Simulation summary

HSE06 on r²SCAN geometries run on low-density amorphous InGaZnO4 (5.24 g/cm³), O atom (bonded to 2 Ga and 1 Zn; 3.67 Å from the defect) at interstitial H (charge +1; as a hydroxyl; nearest metals In at 2.6 Å, Zn at 2.6 Å, Ga at 2.7 Å, In at 2.8 Å and Zn at 2.8 Å) (remark: such values missed their lab check; a learned potential made the glass) finished: quadrupole coupling C_Q of ¹⁷O = -2.65 MHz